At the PW91 level, Co3NiCu3Zn (P-6m2) (at 4 GPa) shows a density of states within about 0.2 eV of the Fermi level of 0.810 states/eV per atom, a spin polarisation near the Fermi level of -52.83 % and a largest spin moment on one atom of 1.504 μB.
At the r²SCAN level, Cu4PdNiSn2 (Pmm2, orthorhombic) (-3% equibiaxial strain in (001), other strain components zero) shows a calculated band gap of 0.00 eV.
At the GGA-PBEsol level, vacancy-ordered double perovskite Cs2PtCl6 (Fm-3m) shows an electron effective mass of 0.83 electron masses.
At the SevenNet-l3i5 (machine-learned potential) level, HgAuAlO4 (R3m, rhombohedral) shows a volume of 13.0 Å³ per atom.
According to r²SCAN, anatase HfO2 (I41/amd) (+1% biaxial strain in the (001) plane) has a calculated smallest direct gap of 5.195 eV. When unstrained HfO2 (phase not stated) is measured, the smallest direct gap is 5.9 eV.
According to GGA-PBE, Ir3HgN (Pm-3m, cubic) has a volume of 14.4 Å³ per atom.
At the GGA-PBE level, Heusler FeCo2In (Fm-3m, cubic) (pressure: 3 GPa) (remark: doubtful) shows a density of states within about 0.2 eV of the Fermi level of 0.363 states/eV per atom and a spin polarisation near the Fermi level of 15.49 %.
According to GGA-PBE, ZrTa2N3 (C2/m, monoclinic) (+1.5% axial strain along [001] at fixed cross-section) has a density of states within about 0.4 eV of the Fermi level of 0.400 states/eV per atom, an energy relative to the unstrained cell of 3.650 meV/atom and a uniaxial stress, positive in tension of 7.007 GPa.
According to GLLB-SC, tetragonal calcium titanium trioxide ((001) plane strained biaxially by +1.2%) has a calculated smallest direct gap of 4.321 eV. In the lab, unstrained CaTiO3 (orthorhombic perovskite, Pnma) shows a smallest direct gap of 3.5 eV (Gamma-Gamma, approximate).
At the GGA-PBEsol level, Hf3SiO8 (P2/m, monoclinic) shows a density of 8.530 g/cm³, a mean distance to the nearest neighbour of 1.946 Å, a lattice constant a of 4.641 Å, a lattice constant b of 3.104 Å, a lattice constant c of 9.349 Å and a β of the conventional cell of 91.38 °.
According to GGA-PBE, MgZnO2 (R-3m, rhombohedral) (+2.4% axial strain along [0001] at fixed cross-section) has a mean distance to the nearest neighbour of 2.151 Å, a shortest distance from Mg to its first shell of neighbours of 2.138 Å and a longest distance from Mg to its first shell of neighbours of 2.138 Å.
At the GGA-PBEsol level, InLiO (P4/mmm, tetragonal) ((110) plane strained biaxially by +3%) (remark: without LO-TO splitting) shows a highest zone-center phonon of 400 cm⁻¹.
At the AM05 level, Mo4N3 (I4/mmm, tetragonal) shows a density of states within about 0.2 eV of the Fermi level of 0.871 states/eV per atom.
According to GGA-PBEsol, Mo3Ru3Al5 (Cm, monoclinic) ((001) plane strained biaxially by +1.2%) has a density of states within about 0.4 eV of the Fermi level of 0.743 states/eV per atom, an energy relative to the unstrained cell of 2.743 meV/atom and a mean in-plane stress, positive in tension of 2.463 GPa.
At the GGA-PBE level, CoCuC2 (Amm2, orthorhombic) shows a volume of 8.7 Å³ per atom.
According to MACE-MPA-0 (machine-learned potential), FeCoNi (P3m1, trigonal) has a volume of 11.3 Å³ per atom.
At the r2SCANh level, Sr3SiSe (P3m1) shows a calculated band gap of 1.28 eV.
According to GGA-PBE, Ga2ScB3N6 (P3m1, trigonal) has a lattice constant a of 2.933 Å, a lattice constant c of 14.81 Å, a density of 4.529 g/cm³ and a mean distance to the nearest neighbour of 1.704 Å.
According to rVV10, TaMoS2Te2 (P3m1, trigonal) has a formation energy of -0.58 eV per atom.
According to GGA-PBEsol, RhCd2 (P4/mmm) (+0.8% biaxial strain in the (001) plane) has a lattice constant a of 4.553 Å, a lattice constant c of 2.978 Å, a density of 8.816 g/cm³, a mean distance to the nearest neighbour of 2.720 Å, a shortest distance from Cd to its first shell of neighbours of 2.720 Å and a longest distance from Cd to its first shell of neighbours of 3.219 Å.
At the PBE+SOC level, platinum disulphide (P-3m1, trigonal) ((0001) plane strained biaxially by -0.8%) (remark: doubtful: the gap is so narrow that the bands may be crossed or inverted) shows a calculated smallest direct gap of 0.701 eV.
According to r2SCAN+D3(BJ), InBNAs (P-6m2, hexagonal) has a formation energy of 0.37 eV per atom.
According to GGA-PBE, MgCdZn2O4 (P-42m, tetragonal) has a hole mass (harmonic mean over directions) of 0.493 m_e.
According to GGA-PBEsol, Co6Pd (C2/m, monoclinic) ((100) plane strained biaxially by -1%) has a longest distance from Pd to its first shell of neighbours of 2.539 Å and a strain normal to the (100) plane of 1.088 %.
At the GGA-PBE level, ZrPtGe (F-43m) shows a calculated smallest direct gap of 1.741 eV.
At the LDA level, YGe2InTe5 (P3m1, trigonal) shows a volume of 28.6 Å³ per atom.
At the GGA-PBEsol level, Zr2Ti2NbN5 (Immm, orthorhombic) ((100) plane strained biaxially by +1.5%) shows a density of states within about 0.2 eV of the Fermi level of 0.392 states/eV per atom and a mean in-plane stress, positive in tension of 7.799 GPa.
According to LDA, NiCuIn3 (P3m1, trigonal) (-1.5% axial strain in the [1-100] direction) has a density of states within about 0.2 eV of the Fermi level of 0.238 states/eV per atom.
At the SevenNet-l3i5 (machine-learned potential) level, AgPdMn2As2 (P-4m2, tetragonal) (remark: not the ground state) shows a volume of 16.6 Å³ per atom.
At the PET-OMat-S+D3(BJ) (machine-learned potential) level, InGa3S4 (P3m1, trigonal) shows a shear modulus (Hill average) of 20.58 GPa, a Young's modulus (Hill average) of 51.03 GPa, an elastic constant C11 of 99.96 GPa, an elastic constant C12 of 28.11 GPa, an elastic constant C13 of 10.62 GPa and an elastic constant C33 of 36.58 GPa.
At the r2SCAN+rVV10 level, a 2D slab of diindium trisulfide shows an ionization energy of 7.25 eV.
According to HSE06+D3(BJ)-ATM, wurtzite gallium mononitride has a calculated band gap of 2.94 eV. Experiment gives GaN (P63mc) a band gap of 3.39 eV (300 K).